Simulation summary

Formula  System  Method  Remark  Highest harmonic wavenumber of the defect with the host atoms frozen [cm^-1]  Atoms-in-molecules (AIM) charge on that chlorine atom [e]
chlorine substituting for oxygen in amorphous indium gallium zinc oxide (In:Ga:Zn = 5:1:3)  charge +1, as a chloride ion, with Cl bonded to In at 2.44 Å, Zn at 2.47 Å, In at 2.81 Å  r²SCAN  a learned potential made the glass  278  -0.62